{"formula": "monoclinic SbO2F", "sg": "Cc", "case": "carbon atom occupying an oxygen lattice site, Wyckoff site 4a, x = 0.24, y = 0.38, z = 0.26", "xc": "r2SCAN with HSE06 band edges", "remark": "further charges may be stable", "(+4/+2) level relative to the valence band maximum [eV]": 2.12, "(+4/+2) level's depth below the conduction band minimum [eV]": 1.11, "(+2/0) level relative to the valence band maximum [eV]": 2.40, "(+2/0) level's depth below the conduction band minimum [eV]": 0.84, "(0/-1) level relative to the valence band maximum [eV]": 2.80, "(0/-1) level's depth below the conduction band minimum [eV]": 0.43}
{"formula": "orthorhombic VRh2Zn intermetallic", "sg": "Pmmm", "case": "(011) surface plane, VZn-terminated, with 2 Rh beneath", "xc": "r²SCAN", "magnetization integrated within the sphere around each topmost V atom [Bohr magnetons]": 1.43}
{"formula": "monoclinic MgCd2Cl6 (magnesium cadmium chloride)", "sg": "C2/m", "xc": "r2SCAN+rVV10", "ΔHf [eV/atom]": -1.69}
{"formula": "tetragonal Cu2GaAlS4 (copper gallium aluminum sulfide)", "sg": "I-4", "case": "(110) surface plane, CuGaS2-terminated, with CuAlS2 beneath, from the bulk band edges", "xc": "r²SCAN", "electron affinity (EA) [eV]": 3.74}
{"formula": "GeTeSe (Se content 37.8%)", "sg": "R3m", "case": "statistically disordered mixed crystal", "xc": "HSE06", "computed bandgap [eV]": 0.77}
{"formula": "Cd0.625Rh0.375Se", "sg": "P63mc", "case": "statistically disordered mixed crystal", "xc": "r2SCAN+rVV10", "remark": "The cell didn't keep the structure that is given, since its atoms moved up to 0.9 Å from their sites, so its values are those of a distorted form", "mean atomic volume [Å^3/atom]": 24.3}
{"formula": "monoclinic SrCa5O6 (strontium calcium oxide)", "sg": "C2/m", "case": "interstitial oxygen", "xc": "HSE06", "(0/-2) level relative to the valence band maximum [eV]": 3.36, "(0/-2) level's depth below the conduction band minimum [eV]": 1.83}
{"formula": "Na5WO4N", "sg": "Cmc21", "case": "(100) surface, ending in 2 Na over 2 O, from the bulk band edges", "xc": "HSE06", "electron affinity (EA) [eV]": -0.45}
{"formula": "Pt5InSi", "sg": "P4/mmm", "case": "(100) surface, ending in Pt2In over Pt3Si and, on the other side, ending in Pt3Si over Pt2In", "xc": "r²SCAN", "avg. surface energy γs [J m⁻²]": 1.88, "mean tensile surface stress averaged over in-plane directions [N/m]": 2.6}
{"formula": "Y0.5Ca0.5TiO3", "sg": "Pnma", "case": "statistically disordered mixed crystal", "xc": "r2SCAN+U", "mixing energy [meV/atom]": -2.8, "regular-solution interaction parameter [eV per shared site]": -0.056, "spin magnetisation per atom [μ_B/atom]": 0.10, "mass density [g/cc]": 4.66, "volume expansion relative to Vegard's rule [%]": 0.2}
{"formula": "aluminum arsenide", "case": "silicon–vacancy complex (Si_Al–Vac_Al)", "xc": "r²SCAN", "remark": "Si_Al–v_Al can rearrange into a lower defect", "ΔE relative to the closest pair (lowest found, q = -2, d = 5.68 Å) [eV]": 0.32}
{"formula": "tetragonal CaCuSF", "sg": "P4/nmm", "case": "fluorine vacancy defect", "xc": "r2SCAN with HSE06 band edges", "E_ZPL (hole capture, initial charge 0) [eV]": 2.10, "relaxation energy for hole capture in charge state 0 [eV]": 0.84, "mean phonon energy of the q → q + 1 hole-capture transition with q = 0 [meV]": 29, "lower bound to the Huang-Rhys S factor for hole capture at a centre in charge state 0": 28.9, "classical energy barrier for hole capture by multiphonon emission at charge 0 [eV]": 0.47, "PL band maximum ħω_max for radiative capture of a VBM hole in charge state 0 [eV]": 1.26}
{"formula": "Hf3Zr5N8", "sg": "R-3m", "case": "(01-12) surface, ending in HfZr3N4 over Hf2Zr2N4", "xc": "r²SCAN", "workfunction [eV]": 2.04}
{"formula": "tetragonal Ag2HgSiSe4", "sg": "I-42m", "case": "neutral silver vacancy defect, Ag-rich growth conditions", "xc": "r2SCAN+rVV10", "ΔEf without atomic relaxation [eV]": 0.79}
{"formula": "monoclinic Ca2Ir2Ge (calcium iridium germanide)", "sg": "C2/c", "case": "(001) surface plane, terminated by a half layer of Ge, with Ca beneath", "xc": "r²SCAN", "Ge surface-atom displacement along the outward normal, referenced to the slab center [angstrom]": -0.23}
{"formula": "rhombohedral Ba3Sc4O9 (barium scandium oxide)", "sg": "R-3m", "case": "barium-on-scandium antisite, direct coordinates 0 0 0.16, Wyckoff symbol 6c", "xc": "r2SCAN with HSE06 band edges", "remark": "further charges may be stable", "no. of unpaired electrons for defect charge 0": 1, "no. of unpaired electrons for defect charge -1": 0.00}
{"formula": "triclinic hafnium titanate", "sg": "P-1", "case": "oxygen vacancy defect, Wyck. 2i, x/a = 0.29, y/b = 0.04, z/c = 0.38", "xc": "r2SCAN with HSE06 band edges", "remark": "further charges may be stable", "no. of unpaired electrons for defect charge +2": 0.00, "no. of unpaired electrons for defect charge +1": 1, "no. of unpaired electrons for defect charge 0": 0.00}
{"formula": "α-silver aluminate", "case": "neutral oxygen vacancy defect, O-rich growth conditions", "xc": "r²SCAN", "ΔEf without atomic relaxation [eV]": 5.81, "change in total magnetic moment [Bohr magnetons]": 0.0}
{"formula": "ScTa4C4", "sg": "I4/m", "case": "(310) surface, ending in Ta over ScTa2C4", "xc": "r²SCAN", "Ta surface-atom displacement along the outward normal, referenced to the slab center [angstrom]": -0.28}
{"formula": "delta-Ni2Al3", "sg": "P-3m1", "case": "neutral aluminum vacancy defect, under Al-rich growth conditions, 1a site at x = 0, y = 0, z = 0", "xc": "r²SCAN", "formation enthalpy [eV]": 3.29}
{"formula": "β-PaH3", "sg": "Pm-3n", "case": "(100) surface, ending in 2 H over Pa and, on the other side, ending in 2 H over Pa3H4", "xc": "r²SCAN", "avg. surface energy γs [J m⁻²]": 1.19, "mean tensile surface stress averaged over in-plane directions [N/m]": 0.7}
{"formula": "Cu2CdSn0.333Ge0.667Se4", "sg": "I-42m", "case": "statistically disordered mixed crystal", "xc": "r²SCAN", "mixing energy [meV/atom]": 1.9, "regular-solution interaction parameter [eV per shared site]": 0.067, "mass density [g/cc]": 5.66, "volume expansion relative to Vegard's rule [%]": 0.0}
{"formula": "4H-silicon carbide", "sg": "P63mc", "case": "interstitial copper, optimal growth conditions for forming the defect", "xc": "r2SCAN with HSE06 band edges", "defect formation energy ΔHD,q (q = 0, EF = EV) [eV]": 6.33, "defect formation energy ΔHD,q (q = -1, EF = EV) [eV]": 10.18}
{"formula": "LiAlSiO4·H2O", "sg": "Pna21", "case": "(100) surface, ending in O over H2O", "xc": "r²SCAN", "O surface-atom displacement along the outward normal, referenced to the slab center [angstrom]": -0.01}
{"formula": "rock-salt strontium oxide", "sg": "Fm-3m", "case": "strontium vacancy defect, optimal growth conditions for forming the defect", "xc": "r2SCAN with HSE06 band edges", "defect formation energy ΔHD,q (q = +1, EF = EV) [eV]": 3.95, "defect formation energy ΔHD,q (q = -1, EF = EV) [eV]": 4.24, "defect formation energy ΔHD,q (q = -2, EF = EV) [eV]": 5.59}
{"formula": "monoclinic InGa2As3 (indium gallium arsenide)", "sg": "Cc", "case": "oxygen atom occupying an arsenic lattice site, Wyckoff site 4a, x = 0.36, y = 0.41, z = 0.11", "xc": "r2SCAN+rVV10 with HSE06 band edges", "free-to-bound emission linewidth at 300 K (hole capture in charge state -1) [eV]": 0.27}
{"formula": "orthorhombic BaYCuTe3 (barium yttrium copper telluride)", "sg": "Cmcm", "case": "magnesium atom occupying an yttrium lattice site", "xc": "r2SCAN+rVV10 with HSE06 band edges", "(0/-1) level relative to the valence band maximum [eV]": 0.02, "(0/-1) level's depth below the conduction band minimum [eV]": 1.14}
{"formula": "magnesium oxide", "case": "boron–vacancy complex (B_Mg–Vac_Mg)", "xc": "HSE06", "total spin moment for q = +2 [Bohr magnetons]": 3, "total spin moment for q = +1 [Bohr magnetons]": 2, "total spin moment for q = 0 [Bohr magnetons]": 1, "total spin moment for q = -1 [Bohr magnetons]": 0}
{"formula": "tetragonal Sc4HfAg3 intermetallic", "sg": "P4/mmm", "case": "(001) surface plane, Sc-terminated, with Hf beneath", "xc": "r²SCAN", "workfunction [eV]": 2.81}
{"formula": "orthorhombic calcium metagermanate perovskite", "case": "(100) surface plane, terminated by 2 O, with Ca beneath, from the bulk band edges", "xc": "r²SCAN", "electron affinity (EA) [eV]": 4.29}
{"formula": "V3GeC", "sg": "Cmcm", "case": "(001) surface, ending in V over C", "xc": "r²SCAN", "workfunction [eV]": 4.10}
{"formula": "monoclinic C8H10K2N2Zn", "sg": "C2/c", "case": "(11-1) surface plane, H-terminated, with a half layer of H, H and C beneath, from the bulk band edges", "xc": "HSE06", "ionization potential (IP) [eV]": 5.99}